First-principles data

## N occupying the oxygen site in amorphous 1:2:1 In-Ga-Zn oxide, mean of the values at the individual sites
HSE06 (relaxed in HSE06) results
remark: a learned potential made the glass; not checked against measurements, and a related check on crystals missed; the RPA puts such levels lower in energy
Ec − ε(-1/+1): 1.00 eV

## protolytic elimination of HF from InF3 + N2H4 to form In(NH2NH)F2 in the gas phase
collision-limit rate theory on ωB97M-V//ωB97X-D3(BJ) results
remark: this method missed its lab check on rates; no saddle was found, and the real rate may be far lower; the pair may be trapped as a complex
log10 k∞ at 100 °C (upper limit, k∞ in cm³ molecule⁻¹ s⁻¹): -13.5
log10 k∞ at 200 °C (upper limit, k∞ in cm³ molecule⁻¹ s⁻¹): -12.6
log10 k∞ at 300 °C (upper limit, k∞ in cm³ molecule⁻¹ s⁻¹): -11.9
log10 k∞ at 400 °C (upper limit, k∞ in cm³ molecule⁻¹ s⁻¹): -11.5

## thermal ALD of NiSi on Ni/Si-terminated NiSi(111) from Ni(tmeda)Cl2, then Si2H6, doses: 10 Pa for 2 s then 100 Pa for 10 s, with 5 s purges, tmeda: tetramethylethylenediamine
a mean-field microkinetic model on RPBE//rev-vdW-DF2 (worse than guessing on published processes) results
remark: this model missed its lab check; growth from the precursor alone may be false; the model has no sink for the precursor's carbon, so any that stays limits growth; some by-products' volatility is assumed; the precursor may be bound too weakly, as this method favours another spin; no growth of NiSi; that may be false, as this functional puts deposition too far uphill
net Ni gain per ALD cycle at a substrate temperature of 100 °C: 0.00 atoms/nm²
net Si gain per ALD cycle at a substrate temperature of 100 °C: 0.00 atoms/nm²
net Ni gain per ALD cycle at a substrate temperature of 200 °C: 0.038 atoms/nm²
net Si gain per ALD cycle at a substrate temperature of 200 °C: 0.019 atoms/nm²

## amorphous Si2N2O surface model with NH2, OH and NH groups at respective areal densities of 1.7, 3.4 and 3.4 nm⁻², tetrakis(ethylmethylamido)hafnium adsorbed, surface cell area 1.18 nm²
HSE06-D3(BJ)//r²SCAN+rVV10 results
remark: not checked against measurements; crowded by its periodic images; one patch of a glass that a learned potential made; the slab has a lower form
molecular adsorption energy (negative if bound): -1.40 eV

## non-crystalline SiO2 bearing 4.1 fluorine atoms per nm², etch step (*O)SiF3 + CH3F(g) → *OCH3 + SiF4(g) (CH3F breaking the last Si-O back bond; once the site has reacted with 1 HF), reacting Si initially has nearest neighbors F at 1.56, 1.57 and 1.57 Å and O at 1.61 Å and loses its bond to the one at 1.61 Å, 1.45 nm² cell
r²SCAN+rVV10 results
remark: one edge is a state of the slab's back; one patch of a glass that a learned potential made; one site of one small amorphous model; the surface is metastable, as it has a lower form
slab valence band maximum (VBM) including surface states, relative to vacuum, before reaction: -8.87 eV
lowest unoccupied level of the slab relative to the vacuum level before reaction: -2.41 eV
vacuum-aligned highest occupied level of the product slab, free of gaseous products: -8.11 eV

## the aqueous reaction SiF(OSiH3)3 + NH3 → HF + Si(NH2)(OSiH3)3, undissociated molecules at 1 mol/L in pure water, no explicit solvent
PBE0-D3(BJ)/SMD//B3LYP-D4 results
remark: checked against only a few measurements; the continuum hydrates HF too weakly
Gibbs free energy of reaction at 25 °C: 72.3 kJ/mol

## amorphous-phase Ga2O3, O atom (bonded to 3 Ga; 2.55 Å from the defect) at interstitial H (charge +1; as a hydroxyl; nearest metals Ga at 2.4 Å, Ga at 2.6 Å, Ga at 2.6 Å, Ga at 3.1 Å and Ga at 3.4 Å)
HSE06 on r²SCAN geometries results
remark: such values missed their lab check; a learned potential made the glass; includes a lasting rearrangement of the glass
C_Q(¹⁷O): 5.34 MHz

## ZB AlN containing 20.8% boron (cation basis), zero external stress, random alloy modelled by one Al38B10N48 SQS
r²SCAN+rVV10 results
average effective coordination number of Al: 4.0
mean bond length around Al: 1.874 angstrom
average effective coordination number of B: 3.8
mean bond length around B: 1.641 angstrom
average effective coordination number of N: 3.6
mean bond length around N: 1.795 angstrom

## a-In–Ga–Zn–O with cation ratio In:Ga:Zn = 2:1:1, In atom (bonded to 5 O; 3.80 Å from the defect) at interstitial H (charge -1; as H on metal; nearest metals Ga at 1.8 Å, In at 2.0 Å, Zn at 2.5 Å, In at 3.1 Å and Ga at 3.2 Å)
HSE06 on r²SCAN geometries results
remark: such values missed their lab check, which had only other elements; a learned potential made the glass; usually not the lowest form at this charge
¹¹⁵In quadrupolar coupling constant C_Q: -263 MHz

## a-In–Ga–Zn–O with cation ratio In:Ga:Zn = 1:3:6, O atom (bonded to 1 Ga and 3 Zn; 3.01 Å from the defect) at an O vacancy holding one H (charge +1; as H on metal; the missing O was bonded to 1 In, 1 Ga and 1 Zn; nearest metals Ga at 2.0 Å, Zn at 2.3 Å, In at 2.7 Å, Zn at 3.3 Å and Zn at 3.5 Å)
DFT-r2SCAN results
remark: not checked against measurements; a learned potential made the glass; includes a lasting rearrangement of the glass; without the cell's charged background, about 0.2 eV higher per unit of positive charge; with the core hole its sign may differ
initial-state chemical shift of the O 1s binding energy from its mean in the defect-free film: 0.31 eV
change in the atom's initial-state O 1s binding energy on introducing the defect: -0.05 eV

## hydroxyl-covered monoclinic HfO2(-111) with OH densities of 2.3 nm⁻² (terminal) and 2.3 nm⁻² (bridging), C atom (in C7H9Ru; bonded to 2 H and 2 C) of the adsorbed product of the step O-H* + Ru(EtCp)2 → O-Ru(EtCp)* + EtCpH, coverage = 0.76/nm2
HSE06 ΔSCF on r²SCAN+rVV10 geometries results
remark: its lab check passed, but had no case like this; the product may have lower forms
EB(C 1s) (adsorbate-free surface E_vac = 0, calibrated to one experimental line): 290.31 eV

## gas-phase dissociation GeH3(iPr) → GeH3 + iPr
PBE0-D3(BJ)//ωB97X-D3(BJ) results
remark: not checked against measurements
bond dissociation energy at 0 K: 2.89 eV